Sc$_4$YN$_5$ (I4/m), -2% (110) biaxial strain | HSE06 | theoretical direct gap E$_g$,dir: 1.413 eV
AlGaSe$_3$ (Cm) | PW91 | theoretical direct gap E$_g$,dir: 0.849 eV
Au$_2$SrO$_4$ (I4$_1$/a) | PBE | theoretical direct gap E$_g$,dir: 1.637 eV
WO$_2$ (tungsten(IV) oxide), 2D slab | PBEsol | theoretical direct gap E$_g$,dir: 1.941 eV